Computed values

* PtAg3 [I4/mmm, #139]: HSE06 elastic constant C13 111.2 GPa, elastic constant C33 145.4 GPa, elastic constant C44 61.24 GPa, Poisson's ratio (Hill average) 0.358, longitudinal speed of sound in a polycrystal 3.675 km/s, transverse speed of sound in a polycrystal 1.728 km/s